DFT results

Calculations on the trigonal Fe2PtNi9(0001) surface (P-3m1) (18.6 Å slab) with r²SCAN (remark: doubtful: it includes the strain energy of another functional's geometry) yield a surface energy of 2.27 J/m2. Calculations on the rhombohedral silver cobaltite(11-20) surface (R-3m) (5.7 Å slab) with GGA-PBEsol yield a surface energy of 1.51 J/m2. With SevenNet-l3i5 (machine-learned potential), we obtain for the monoclinic gallia(100) surface (6.1 Å slab) a surface energy of 0.40 J/m2. With GGA-PBEsol, we obtain for the tetragonal Zn2SO(110) surface (P4/mmm) (9.5 Å slab) a surface energy of -0.08 J/m2. With PET-OMAD-S (machine-learned potential), we obtain for the (100) surface of PdZnAl4 (I422) (9.3 Å film) a surface energy of 1.17 J/m2. Calculations on the (110) surface of AuAlGa (F-43m) (4.3 Å film) with PBEsol+D3(BJ) (remark: doubtful: it includes the strain energy of another functional's geometry) yield a surface energy of 1.46 J/m2. When Zr (α (hcp), P63/mmc) is measured, the mean surface energy is 1.9 J/m². With GGA-PBEsol, we obtain for the (11-20) surface of alpha-Zr (P63/mmc) (6.5 Å film) (remark: doubtful: it includes the strain energy of another functional's geometry) a surface energy of 1.97 J/m2. With DFT-LDA, we obtain for the trigonal Si2CGe(11-20) surface (P3m1) (8.7 Å slab) (remark: doubtful: it includes the strain energy of another functional's geometry) a surface energy of 0.63 J/m2. Calculations on the B2 ruthenium monoaluminide(110) surface (Pm-3m) (10.5 Å slab) with GGA-PBE yield a surface energy of 2.27 J/m2. Calculations on the orthorhombic CoNiCu2(110) surface (Pmmm) (8.1 Å slab) with GGA-PBEsol yield a surface energy of 1.91 J/m2. Calculations on the orthorhombic Nb2CN(100) surface (Imm2) (6.0 Å slab) with GGA-PBEsol (remark: doubtful: it includes the strain energy of another functional's geometry) yield a surface energy of 3.08 J/m2. Calculations on the trigonal CdHgS2(11-20) surface (P3m1) (6.2 Å slab) with rev-vdW-DF2 yield a surface energy of 0.40 J/m2.